First-principles data

When H$_{4}$I$_{8}$La$_{3}$Sc (Imm2) is calculated with DFT-LDA (remark: doubtful: it includes the strain energy of another functional's geometry), the mixing energy relative to LaHI$_{2}$ and ScHI$_{2}$ in the P63/mmc structure is 28.49 meV atom⁻¹.